Relaxed structures from a DFT study of these cases:
- a layer of atomic H on the Si-terminated C49-TiSi2(021) surface; axes a < c < b, 9.8 H atoms/nm²
- subsurface interstitial H under the Si-terminated C49-TiSi2(021) surface; axes a < c < b
- inward diffusion of H at the Si-terminated C49-TiSi2(021) surface; axes a < c < b
- outward diffusion of H at the Si-terminated C49-TiSi2(021) surface; axes a < c < b
- the transition state for diffusion of H into the Si-terminated C49-TiSi2(021) surface; axes a < c < b

They can include metastable forms, forms that only their symmetry keeps from distorting, and reference structures, such as a clean host or a free molecule. Many lattices were held, and may come from another functional. Learned potentials proposed many of the starting structures, and made any amorphous part.

A slab (8 H, 48 Si and 24 Ti atoms), relaxed in rev-vdW-DF2 with the first 24 atoms held:
80
Lattice="9.3262 0 0 -3.2944 8.7249 0 0 0 25.3" pbc="T T F"
Si 5.663 0.383 5.5
Si 7.674 3.291 5.5
Si 0.358 6.2 5.5
Si 3.088 2.163 5.871
Si 5.099 5.072 5.871
Si -2.217 7.98 5.871
Ti 8.273 0.728 6.526
Ti 0.958 3.636 6.526
Ti 2.968 6.545 6.526
Ti 5.544 2.615 6.798
Ti -1.771 5.523 6.798
Ti 0.239 8.431 6.798
Si 1.403 1.179 7.454
Si 3.414 4.087 7.454
Si 5.425 6.996 7.454
Si 6.144 0.051 7.824
Si 8.154 2.959 7.824
Si 0.839 5.868 7.824
Si 4.296 1.328 8.66
Si 6.307 4.237 8.66
Si -1.009 7.145 8.66
Si 9.037 0.2 9.031
Si 1.721 3.109 9.031
Si 3.732 6.017 9.031
Ti 6.914 1.671 9.713
Ti -0.401 4.577 9.719
Ti 1.606 7.482 9.713
Ti 2.175 0.647 10.012
Ti 4.185 3.553 10.007
Ti 6.196 6.461 10.008
Si 0.043 2.122 10.622
Si 2.054 5.026 10.626
Si 4.061 7.937 10.613
Si 4.767 1.002 10.991
Si 6.779 3.915 10.997
Si -0.539 6.817 11.001
Si 2.937 2.277 11.85
Si 4.935 5.173 11.841
Si -2.372 8.093 11.84
Si 7.674 1.15 12.208
Si 0.357 4.051 12.221
Si 2.362 6.956 12.211
Ti 5.539 2.607 12.861
Ti -1.776 5.524 12.904
Ti 0.252 8.438 12.868
Ti 0.817 1.592 13.148
Ti 4.815 7.409 13.124
Ti 2.821 4.498 13.164
Si 5.998 0.158 13.777
Si 8.006 3.054 13.8
Si 0.703 5.967 13.81
H 6.25 6.442 14.071
Si 3.395 1.96 14.189
Si 5.36 4.756 14.195
Si -1.812 7.824 14.193
Si 8.884 0.311 14.97
Si 1.546 3.219 15.044
Si 3.576 6.146 15.017
Si 6.245 2.132 15.422
Si 0.98 7.932 15.432
Si -1.026 5.001 15.466
Ti 6.136 6.494 15.948
Ti 2.096 0.711 16.027
Ti 4.063 3.632 16.078
Ti 3.46 8.397 16.226
Ti -0.619 2.491 16.257
Ti 1.484 5.466 16.3
Si 4.551 1.163 16.875
Si 6.542 4.064 16.9
Si -0.747 6.978 16.888
H 7.932 0.916 17.41
Si 1.712 2.94 17.383
H 3.045 4.85 17.407
Si 6.003 8.68 17.473
Si 3.964 6.246 17.552
H 5.55 0.417 17.843
H 7.543 3.377 17.9
H 0.239 6.32 17.919
H 4.28 6.001 19.009
H 6.049 8.616 18.977

A slab (8 H, 48 Si and 24 Ti atoms), relaxed in rev-vdW-DF2 with the first 24 atoms held:
80
Lattice="9.3262 0 0 -3.2944 8.7249 0 0 0 25.3" pbc="T T F"
Si 5.663 0.383 5.5
Si 7.674 3.291 5.5
Si 0.358 6.2 5.5
Si 3.088 2.163 5.871
Si 5.099 5.072 5.871
Si -2.217 7.98 5.871
Ti 8.273 0.728 6.526
Ti 0.958 3.636 6.526
Ti 2.968 6.545 6.526
Ti 5.544 2.615 6.798
Ti -1.771 5.523 6.798
Ti 0.239 8.431 6.798
Si 1.403 1.179 7.454
Si 3.414 4.087 7.454
Si 5.425 6.996 7.454
Si 6.144 0.051 7.824
Si 8.154 2.959 7.824
Si 0.839 5.868 7.824
Si 4.296 1.328 8.66
Si 6.307 4.237 8.66
Si -1.009 7.145 8.66
Si 9.037 0.2 9.031
Si 1.721 3.109 9.031
Si 3.732 6.017 9.031
Ti 6.912 1.668 9.716
Ti -0.4 4.579 9.718
Ti 1.609 7.483 9.718
Ti 2.169 0.651 10.029
Ti 4.191 3.558 9.994
Ti 6.194 6.453 9.995
Si 0.027 2.132 10.618
Si 2.055 5.029 10.629
Si 4.062 7.933 10.623
Si 4.781 1 11.001
Si 6.779 3.912 11
Si -0.532 6.808 11.006
Si 2.975 2.366 11.844
Si 4.94 5.176 11.846
Si -2.437 8.022 11.837
H 2.112 0.728 11.963
Si 7.672 1.145 12.214
Si 0.354 4.057 12.221
Si 2.37 6.953 12.22
Ti 5.536 2.616 12.877
Ti -1.772 5.523 12.893
Ti 0.254 8.423 12.898
Ti 0.819 1.591 13.135
Ti 4.82 7.394 13.148
Ti 2.82 4.509 13.179
Si 6.006 0.153 13.79
Si 8.002 3.059 13.798
Si 0.701 5.963 13.819
Si 3.41 1.96 14.198
Si 5.401 4.851 14.184
Si -1.887 7.743 14.191
Si 8.892 0.297 14.982
Si 1.551 3.213 15.044
Si 3.592 6.144 15.038
Si 6.247 2.131 15.426
Si 0.98 7.927 15.447
Si -1.038 5.009 15.456
Ti 2.097 0.697 16.002
Ti 6.124 6.502 15.98
Ti 4.075 3.636 16.056
Ti 3.462 8.396 16.243
Ti -0.616 2.496 16.251
Ti 1.48 5.455 16.305
Si 4.549 1.168 16.877
Si 6.545 4.068 16.895
Si -0.752 6.971 16.89
H 7.94 0.925 17.415
Si 1.711 2.923 17.379
H 3.038 4.824 17.405
Si 6.012 8.694 17.484
Si 3.946 6.228 17.565
H 5.541 0.437 17.86
H 7.551 3.378 17.888
H 0.237 6.314 17.918
H 4.256 5.966 19.02
H -3.252 8.65 18.988

A slab (8 H, 48 Si and 24 Ti atoms), relaxed in rev-vdW-DF2 with the first 24 atoms held:
80
Lattice="9.3262 0 0 -3.2944 8.7249 0 0 0 25.3" pbc="T T F"
Si 5.663 0.383 5.5
Si 7.674 3.291 5.5
Si 0.358 6.2 5.5
Si 3.088 2.163 5.871
Si 5.099 5.072 5.871
Si -2.217 7.98 5.871
Ti 8.273 0.728 6.526
Ti 0.958 3.636 6.526
Ti 2.968 6.545 6.526
Ti 5.544 2.615 6.798
Ti -1.771 5.523 6.798
Ti 0.239 8.431 6.798
Si 1.403 1.179 7.454
Si 3.414 4.087 7.454
Si 5.425 6.996 7.454
Si 6.144 0.051 7.824
Si 8.154 2.959 7.824
Si 0.839 5.868 7.824
Si 4.296 1.328 8.66
Si 6.307 4.237 8.66
Si -1.009 7.145 8.66
Si 9.037 0.2 9.031
Si 1.721 3.109 9.031
Si 3.732 6.017 9.031
Ti 6.913 1.67 9.712
Ti -0.401 4.576 9.715
Ti 1.609 7.484 9.713
Ti 2.175 0.645 10.012
Ti 4.185 3.553 10.004
Ti 6.2 6.461 10.007
Si 0.042 2.119 10.623
Si 2.055 5.025 10.623
Si 4.066 7.938 10.621
Si 4.766 1.005 10.995
Si 6.778 3.912 10.997
Si -0.537 6.816 10.998
Si 2.927 2.28 11.844
Si 4.935 5.184 11.834
Si -2.369 8.084 11.852
Si 7.671 1.148 12.216
Si 0.355 4.051 12.213
Si 2.367 6.957 12.209
Ti 5.523 2.629 12.87
Ti -1.774 5.514 12.878
Ti 0.245 8.44 12.869
Ti 4.83 7.407 13.139
Ti 0.806 1.59 13.151
Ti 2.818 4.502 13.158
Si 5.981 0.16 13.759
Si 7.991 3.074 13.777
Si 0.704 5.965 13.802
Si 3.373 1.97 14.18
Si 5.375 4.874 14.168
Si -1.811 7.703 14.177
Si 9.003 0.221 14.999
Si 1.525 3.229 15.03
Si 3.571 6.167 15.015
Si 6.122 2.223 15.401
Si -1.036 5.011 15.442
Si 0.973 7.935 15.426
H 7.594 1.187 15.498
Ti 2.084 0.702 15.995
Ti 6.126 6.506 15.964
Ti 4.033 3.675 16.054
Ti -0.623 2.489 16.229
Ti 3.452 8.418 16.221
Ti 1.479 5.468 16.291
Si 4.521 1.168 16.874
Si 6.546 4.09 16.896
Si -0.747 6.971 16.877
Si 1.699 2.935 17.365
H 3.062 4.879 17.408
H 7.97 0.879 17.457
Si 6.039 8.648 17.506
Si 3.979 6.265 17.553
H 5.533 0.445 17.842
H 7.522 3.384 17.896
H 0.228 6.316 17.918
H 4.243 6.049 19.025
H -3.258 8.631 19.01

A slab (8 H, 48 Si and 24 Ti atoms), relaxed in rev-vdW-DF2 with the first 24 atoms held:
80
Lattice="9.3262 0 0 -3.2944 8.7249 0 0 0 25.3" pbc="T T F"
Si 5.663 0.383 5.5
Si 7.674 3.291 5.5
Si 0.358 6.2 5.5
Si 3.088 2.163 5.871
Si 5.099 5.072 5.871
Si -2.217 7.98 5.871
Ti 8.273 0.728 6.526
Ti 0.958 3.636 6.526
Ti 2.968 6.545 6.526
Ti 5.544 2.615 6.798
Ti -1.771 5.523 6.798
Ti 0.239 8.431 6.798
Si 1.403 1.179 7.454
Si 3.414 4.087 7.454
Si 5.425 6.996 7.454
Si 6.144 0.051 7.824
Si 8.154 2.959 7.824
Si 0.839 5.868 7.824
Si 4.296 1.328 8.66
Si 6.307 4.237 8.66
Si -1.009 7.145 8.66
Si 9.037 0.2 9.031
Si 1.721 3.109 9.031
Si 3.732 6.017 9.031
Ti 6.913 1.668 9.713
Ti -0.401 4.579 9.717
Ti 1.607 7.483 9.714
Ti 2.176 0.646 10.01
Ti 4.184 3.552 10.002
Ti 6.2 6.461 10.005
Si 0.043 2.121 10.623
Si 2.054 5.027 10.629
Si 4.064 7.935 10.623
Si 4.765 1.001 10.995
Si 6.778 3.912 10.995
Si -0.536 6.819 11.004
Si 2.928 2.282 11.84
Si 4.931 5.184 11.829
Si -2.378 8.092 11.838
Si 7.673 1.147 12.21
Si 0.353 4.051 12.218
Si 2.368 6.961 12.217
Ti 5.522 2.624 12.855
Ti -1.774 5.515 12.886
Ti 0.25 8.441 12.884
Ti 0.811 1.591 13.147
Ti 4.831 7.404 13.135
Ti 2.817 4.502 13.16
Si 6.011 0.173 13.794
Si 7.993 3.044 13.8
Si 0.699 5.97 13.806
Si 3.373 1.97 14.172
Si 5.381 4.858 14.153
Si -1.88 7.752 14.164
Si 8.921 0.277 15.019
Si 1.529 3.23 15.037
Si 3.584 6.161 15.021
Si 6.15 2.208 15.368
Si -1.028 5.007 15.432
Si 0.979 7.933 15.433
Ti 6.135 6.478 15.934
Ti 2.096 0.699 15.991
Ti 4.077 3.642 16.035
Ti -0.621 2.498 16.244
Ti 1.495 5.463 16.303
Ti 3.481 8.417 16.28
H 7.084 1.537 16.548
Si 4.485 1.167 16.886
Si 6.535 4.125 16.892
Si -0.758 6.973 16.867
Si 1.696 2.931 17.37
H 3.065 4.838 17.402
Si 4.003 6.217 17.544
Si 6.101 8.515 17.532
H 7.966 0.569 17.659
H 5.53 0.45 17.836
H 7.524 3.402 17.877
H 0.198 6.324 17.927
H 4.264 6.003 19.017
H -3.056 8.455 19.028

A slab (8 H, 48 Si and 24 Ti atoms), relaxed in rev-vdW-DF2 with the first 24 atoms held:
80
Lattice="9.3262 0 0 -3.2944 8.7249 0 0 0 25.3" pbc="T T F"
Si 5.663 0.383 5.5
Si 7.674 3.291 5.5
Si 0.358 6.2 5.5
Si 3.088 2.163 5.871
Si 5.099 5.072 5.871
Si -2.217 7.98 5.871
Ti 8.273 0.728 6.526
Ti 0.958 3.636 6.526
Ti 2.968 6.545 6.526
Ti 5.544 2.615 6.798
Ti -1.771 5.523 6.798
Ti 0.239 8.431 6.798
Si 1.403 1.179 7.454
Si 3.414 4.087 7.454
Si 5.425 6.996 7.454
Si 6.144 0.051 7.824
Si 8.154 2.959 7.824
Si 0.839 5.868 7.824
Si 4.296 1.328 8.66
Si 6.307 4.237 8.66
Si -1.009 7.145 8.66
Si 9.037 0.2 9.031
Si 1.721 3.109 9.031
Si 3.732 6.017 9.031
Ti 6.914 1.665 9.717
Ti -0.395 4.578 9.72
Ti 1.597 7.49 9.696
Ti 2.172 0.649 10.014
Ti 4.187 3.555 10.008
Ti 6.195 6.458 10.009
Si 0.045 2.12 10.625
Si 2.059 5.026 10.629
Si 4.063 7.932 10.621
Si 4.758 1.011 10.995
Si 6.795 3.901 11
Si -0.551 6.822 10.999
Si -2.384 8.088 11.846
Si 2.933 2.286 11.854
Si 4.973 5.155 11.859
Si 2.284 7.016 12.14
Si 7.679 1.146 12.214
Si 0.357 4.051 12.222
Ti 5.539 2.614 12.877
Ti -1.768 5.521 12.895
Ti 0.228 8.441 12.888
Ti 4.805 7.386 13.148
Ti 0.815 1.594 13.152
Ti 2.825 4.526 13.181
H 3.24 6.348 13.513
Si 5.99 0.179 13.787
Si 8.009 3.053 13.799
Si 0.672 5.968 13.814
Si 3.397 1.961 14.189
Si 5.454 4.814 14.205
Si -1.894 7.756 14.181
Si 8.888 0.296 14.983
Si 1.548 3.216 15.047
Si 3.679 6.093 15.185
Si 6.252 2.134 15.431
Si 0.988 7.923 15.433
Si -1.033 5.006 15.458
Ti 2.101 0.697 16.005
Ti 6.138 6.502 15.986
Ti 4.078 3.629 16.063
Ti -0.611 2.49 16.258
Ti 1.488 5.454 16.313
Ti 3.466 8.398 16.25
Si 4.55 1.159 16.873
Si 6.554 4.066 16.912
Si -0.741 6.976 16.887
H 7.948 0.925 17.419
Si 1.723 2.933 17.378
H 3.055 4.881 17.465
Si 6.022 8.692 17.49
Si 3.967 6.28 17.656
H 5.555 0.429 17.849
H 7.56 3.371 17.899
H 0.244 6.293 17.907
H -3.239 8.669 18.994
H 4.322 5.996 19.095

A slab (8 H, 48 Si and 24 Ti atoms), relaxed in rev-vdW-DF2 with the first 24 atoms held:
80
Lattice="9.3262 0 0 -3.2944 8.7249 0 0 0 25.3" pbc="T T F"
Si 5.663 0.383 5.5
Si 7.674 3.291 5.5
Si 0.358 6.2 5.5
Si 3.088 2.163 5.871
Si 5.099 5.072 5.871
Si -2.217 7.98 5.871
Ti 8.273 0.728 6.526
Ti 0.958 3.636 6.526
Ti 2.968 6.545 6.526
Ti 5.544 2.615 6.798
Ti -1.771 5.523 6.798
Ti 0.239 8.431 6.798
Si 1.403 1.179 7.454
Si 3.414 4.087 7.454
Si 5.425 6.996 7.454
Si 6.144 0.051 7.824
Si 8.154 2.959 7.824
Si 0.839 5.868 7.824
Si 4.296 1.328 8.66
Si 6.307 4.237 8.66
Si -1.009 7.145 8.66
Si 9.037 0.2 9.031
Si 1.721 3.109 9.031
Si 3.732 6.017 9.031
Ti 6.914 1.667 9.714
Ti -0.4 4.578 9.721
Ti 1.605 7.485 9.713
Ti 2.176 0.649 10.013
Ti 4.186 3.555 10.008
Ti 6.196 6.458 10.006
Si 0.044 2.118 10.622
Si 2.053 5.025 10.624
Si 4.068 7.936 10.617
Si 4.767 1.005 10.995
Si 6.776 3.907 10.996
Si -0.551 6.826 10.996
Si 4.94 5.174 11.848
Si -2.388 8.096 11.836
Si 2.935 2.282 11.856
Si 7.676 1.145 12.211
Si 0.356 4.044 12.22
Si 2.368 6.975 12.192
Ti 5.538 2.614 12.875
Ti -1.796 5.517 12.881
Ti 0.237 8.45 12.876
Ti 4.828 7.394 13.138
Ti 0.817 1.593 13.15
Ti 2.82 4.519 13.176
Si 0.582 6.028 13.718
Si 6.007 0.149 13.783
Si 8.004 3.05 13.798
Si 3.415 1.956 14.192
Si 5.425 4.822 14.186
Si -1.897 7.764 14.169
H 2.069 5.703 14.494
Si 8.887 0.299 14.978
Si 1.568 3.181 15.07
Si 3.721 6.147 15.1
Si 6.255 2.13 15.426
Si -1.014 4.999 15.441
Si 0.979 7.95 15.433
Ti 2.108 0.689 16.005
Ti 6.172 6.495 15.987
Ti 4.094 3.627 16.075
Ti 3.466 8.396 16.242
Ti -0.606 2.484 16.257
Ti 1.517 5.459 16.272
Si 4.556 1.169 16.883
Si 6.567 4.065 16.908
Si -0.734 6.97 16.883
H 7.943 0.917 17.418
Si 1.728 2.926 17.403
H 3.055 4.842 17.42
Si 6.018 8.689 17.483
Si 3.962 6.251 17.596
H 5.557 0.427 17.851
H 7.584 3.37 17.886
H 0.282 6.3 17.879
H 4.287 5.979 19.046
H -3.25 8.641 18.987

A slab (8 H, 48 Si and 24 Ti atoms), relaxed in rev-vdW-DF2 with the first 24 atoms held:
80
Lattice="9.3262 0 0 -3.2944 8.7249 0 0 0 25.3" pbc="T T F"
Si 5.663 0.383 5.5
Si 7.674 3.291 5.5
Si 0.358 6.2 5.5
Si 3.088 2.163 5.871
Si 5.099 5.072 5.871
Si -2.217 7.98 5.871
Ti 8.273 0.728 6.526
Ti 0.958 3.636 6.526
Ti 2.968 6.545 6.526
Ti 5.544 2.615 6.798
Ti -1.771 5.523 6.798
Ti 0.239 8.431 6.798
Si 1.403 1.179 7.454
Si 3.414 4.087 7.454
Si 5.425 6.996 7.454
Si 6.144 0.051 7.824
Si 8.154 2.959 7.824
Si 0.839 5.868 7.824
Si 4.296 1.328 8.66
Si 6.307 4.237 8.66
Si -1.009 7.145 8.66
Si 9.037 0.2 9.031
Si 1.721 3.109 9.031
Si 3.732 6.017 9.031
Ti 6.914 1.664 9.719
Ti -0.398 4.577 9.721
Ti 1.597 7.491 9.695
Ti 2.172 0.648 10.011
Ti 4.186 3.556 10.01
Ti 6.197 6.459 10.009
Si 0.044 2.12 10.626
Si 2.056 5.028 10.625
Si 4.065 7.932 10.623
Si 4.759 1.012 10.996
Si 6.795 3.901 11.002
Si -0.551 6.823 10.999
Si 2.926 2.283 11.845
Si -2.384 8.091 11.846
Si 4.976 5.156 11.859
Si 2.28 7.019 12.133
Si 7.679 1.143 12.22
Si 0.356 4.052 12.22
Ti 5.542 2.609 12.885
Ti -1.768 5.524 12.897
Ti 0.229 8.444 12.888
Ti 4.811 7.39 13.148
Ti 0.81 1.591 13.152
Ti 2.823 4.526 13.164
H 3.241 6.359 13.482
Si 5.994 0.173 13.803
Si 8.015 3.056 13.809
Si 0.668 5.969 13.811
Si 3.391 1.958 14.173
Si 5.468 4.805 14.209
Si -1.894 7.766 14.185
Si 8.886 0.302 15.003
Si 1.55 3.226 15.026
Si 3.669 6.058 15.154
Si 6.273 2.112 15.441
Si 0.977 7.924 15.432
Si -1.036 5.012 15.469
Ti 2.097 0.724 16.011
Ti 4.081 3.595 16.026
Ti 6.127 6.518 15.983
Ti -0.582 2.506 16.277
Ti 1.471 5.471 16.282
Ti 3.474 8.348 16.276
Si 4.542 1.15 16.867
Si 6.537 4.071 16.908
Si -0.765 6.994 16.888
H 7.953 0.904 17.443
Si 1.796 3.052 17.353
H 2.748 6.765 17.496
Si 6.033 8.693 17.492
Si 4.107 5.814 17.577
H 5.531 0.478 17.883
H 7.506 3.418 17.945
H 0.191 6.317 17.926
H -3.21 8.637 18.995
H 4.192 5.757 19.079

A slab (8 H, 48 Si and 24 Ti atoms), relaxed in rev-vdW-DF2 with the first 24 atoms held:
80
Lattice="9.3262 0 0 -3.2944 8.7249 0 0 0 25.3" pbc="T T F"
Si 5.663 0.383 5.5
Si 7.674 3.291 5.5
Si 0.358 6.2 5.5
Si 3.088 2.163 5.871
Si 5.099 5.072 5.871
Si -2.217 7.98 5.871
Ti 8.273 0.728 6.526
Ti 0.958 3.636 6.526
Ti 2.968 6.545 6.526
Ti 5.544 2.615 6.798
Ti -1.771 5.523 6.798
Ti 0.239 8.431 6.798
Si 1.403 1.179 7.454
Si 3.414 4.087 7.454
Si 5.425 6.996 7.454
Si 6.144 0.051 7.824
Si 8.154 2.959 7.824
Si 0.839 5.868 7.824
Si 4.296 1.328 8.66
Si 6.307 4.237 8.66
Si -1.009 7.145 8.66
Si 9.037 0.2 9.031
Si 1.721 3.109 9.031
Si 3.732 6.017 9.031
Ti 6.908 1.674 9.715
Ti -0.409 4.58 9.724
Ti 1.606 7.486 9.722
Ti 2.168 0.648 10.012
Ti 4.181 3.556 10.011
Ti 6.194 6.462 10.011
Si 0.033 2.115 10.62
Si 2.052 5.013 10.578
Si 4.088 7.951 10.598
Si 4.757 1.013 11.002
Si 6.766 3.916 11.008
Si -0.556 6.829 11.007
Si 2.915 2.275 11.85
Si 4.926 5.187 11.85
Si -2.392 8.098 11.846
Si 7.652 1.156 12.223
Si 0.292 4.01 12.211
Si 2.409 7.097 12.173
H 1.579 5.641 12.598
Ti 5.517 2.626 12.891
Ti -1.796 5.529 12.908
Ti 0.22 8.449 12.898
Ti 4.813 7.413 13.139
Ti 0.788 1.597 13.154
Ti 2.798 4.502 13.153
Si 5.978 0.173 13.835
Si 7.976 3.064 13.831
Si 0.551 6.015 13.934
Si 3.366 1.961 14.181
Si 5.386 4.854 14.194
Si -1.928 7.783 14.19
Si 8.851 0.321 15.005
Si 1.517 3.24 15.023
Si 3.546 6.14 15.002
Si 6.234 2.137 15.452
Si -1.11 5.01 15.513
Si 0.942 7.971 15.463
Ti 2.061 0.747 16.017
Ti 4.04 3.62 16.012
Ti 6.074 6.533 15.981
Ti -0.614 2.518 16.29
Ti 1.433 5.491 16.287
Ti 3.437 8.366 16.284
Si 4.501 1.194 16.891
Si 6.46 4.09 16.928
Si -0.824 7.022 16.9
H 7.921 0.922 17.449
Si 1.763 3.075 17.351
H 2.655 6.804 17.444
Si 4.015 5.845 17.495
Si 6 8.706 17.495
H 5.479 0.523 17.913
H 0.131 6.351 17.94
H 7.414 3.449 17.98
H 4.091 5.786 18.998
H -3.245 8.649 18.998

A slab (8 H, 48 Si and 24 Ti atoms), relaxed in rev-vdW-DF2 with the first 24 atoms held:
80
Lattice="9.3262 0 0 -3.2944 8.7249 0 0 0 25.3" pbc="T T F"
Si 5.663 0.383 5.5
Si 7.674 3.291 5.5
Si 0.358 6.2 5.5
Si 3.088 2.163 5.871
Si 5.099 5.072 5.871
Si -2.217 7.98 5.871
Ti 8.273 0.728 6.526
Ti 0.958 3.636 6.526
Ti 2.968 6.545 6.526
Ti 5.544 2.615 6.798
Ti -1.771 5.523 6.798
Ti 0.239 8.431 6.798
Si 1.403 1.179 7.454
Si 3.414 4.087 7.454
Si 5.425 6.996 7.454
Si 6.144 0.051 7.824
Si 8.154 2.959 7.824
Si 0.839 5.868 7.824
Si 4.296 1.328 8.66
Si 6.307 4.237 8.66
Si -1.009 7.145 8.66
Si 9.037 0.2 9.031
Si 1.721 3.109 9.031
Si 3.732 6.017 9.031
Ti 6.914 1.662 9.717
Ti -0.397 4.579 9.719
Ti 1.599 7.49 9.696
Ti 2.17 0.648 10.013
Ti 4.189 3.556 10.006
Ti 6.195 6.457 10.011
Si 0.043 2.12 10.625
Si 2.059 5.028 10.629
Si 4.067 7.928 10.628
Si 4.762 1.009 10.993
Si 6.793 3.901 10.999
Si -0.551 6.824 10.996
Si 2.935 2.29 11.845
Si -2.39 8.085 11.846
Si 4.967 5.156 11.862
Si 2.294 7.011 12.15
Si 7.679 1.141 12.219
Si 0.356 4.051 12.217
Ti 5.547 2.611 12.876
Ti -1.773 5.523 12.89
Ti 0.235 8.439 12.881
Ti 0.818 1.591 13.142
Ti 2.821 4.531 13.182
Ti 4.796 7.376 13.169
H 3.234 6.348 13.551
Si 5.991 0.172 13.794
Si 8.017 3.05 13.796
Si 0.664 5.971 13.795
Si 3.407 1.953 14.171
Si 5.451 4.807 14.211
Si -1.886 7.759 14.179
Si 8.899 0.311 14.978
Si 1.562 3.212 15.027
Si 3.663 6.045 15.267
Si 6.281 2.127 15.435
Si -1.042 5.005 15.439
Si 0.982 7.903 15.434
Ti 2.119 0.711 15.983
Ti 4.099 3.58 16.034
Ti 6.145 6.499 15.967
Ti -0.575 2.505 16.265
Ti 1.421 5.432 16.328
Ti 3.506 8.389 16.261
Si 4.567 1.131 16.856
Si 6.563 4.057 16.91
Si -0.802 6.991 16.887
H 7.975 0.942 17.428
Si 1.817 3.005 17.351
Si 6.031 8.698 17.461
Si 3.656 6.235 17.682
H 5.558 0.395 17.844
H 7.602 3.367 17.877
H 0.164 6.244 17.876
H 2.18 5.679 18.023
H 4.223 5.754 18.988
H -3.151 8.647 18.959

A slab (8 H, 48 Si and 24 Ti atoms), relaxed in rev-vdW-DF2 with the first 24 atoms held:
80
Lattice="9.3262 0 0 -3.2944 8.7249 0 0 0 25.3" pbc="T T F"
Si 5.663 0.383 5.5
Si 7.674 3.291 5.5
Si 0.358 6.2 5.5
Si 3.088 2.163 5.871
Si 5.099 5.072 5.871
Si -2.217 7.98 5.871
Ti 8.273 0.728 6.526
Ti 0.958 3.636 6.526
Ti 2.968 6.545 6.526
Ti 5.544 2.615 6.798
Ti -1.771 5.523 6.798
Ti 0.239 8.431 6.798
Si 1.403 1.179 7.454
Si 3.414 4.087 7.454
Si 5.425 6.996 7.454
Si 6.144 0.051 7.824
Si 8.154 2.959 7.824
Si 0.839 5.868 7.824
Si 4.296 1.328 8.66
Si 6.307 4.237 8.66
Si -1.009 7.145 8.66
Si 9.037 0.2 9.031
Si 1.721 3.109 9.031
Si 3.732 6.017 9.031
Ti 6.915 1.669 9.714
Ti -0.404 4.577 9.717
Ti 1.607 7.483 9.719
Ti 2.176 0.648 10.006
Ti 4.185 3.553 10.01
Ti 6.197 6.459 10.008
Si 0.043 2.118 10.622
Si 2.053 5.027 10.623
Si 4.068 7.937 10.62
Si 4.771 1.008 10.995
Si 6.776 3.91 10.998
Si -0.55 6.826 10.994
Si 2.927 2.274 11.844
Si 4.935 5.175 11.849
Si -2.385 8.099 11.834
Si 7.677 1.145 12.216
Si 0.338 4.051 12.2
Si 2.373 6.962 12.213
Ti 5.545 2.615 12.881
Ti -1.79 5.522 12.884
Ti 0.23 8.46 12.865
Ti 4.836 7.402 13.132
Ti 0.814 1.591 13.155
Ti 2.797 4.488 13.167
Si 0.611 6.071 13.728
Si 6.007 0.15 13.793
Si 8.018 3.056 13.809
Si 3.428 1.937 14.176
Si 5.422 4.826 14.189
Si -1.904 7.767 14.172
H 1.421 4.685 14.503
Si 8.878 0.299 14.998
Si 3.614 6.116 15.001
Si 1.599 3.078 15.115
Si 6.272 2.102 15.432
Si -1.064 5.009 15.446
Si 0.972 7.92 15.425
Ti 2.106 0.677 16.029
Ti 4.096 3.584 16.036
Ti 6.117 6.508 15.97
Ti 1.457 5.453 16.202
Ti -0.587 2.498 16.282
Ti 3.462 8.341 16.261
Si 4.548 1.141 16.878
Si 6.536 4.061 16.895
Si -0.774 6.97 16.882
H 7.943 0.906 17.437
Si 1.807 3.087 17.422
H 2.671 6.781 17.409
Si 4.027 5.834 17.487
Si 6.014 8.688 17.489
H 5.552 0.444 17.865
H 7.518 3.407 17.923
H 0.171 6.275 17.91
H 4.096 5.78 18.99
H -3.24 8.609 18.992
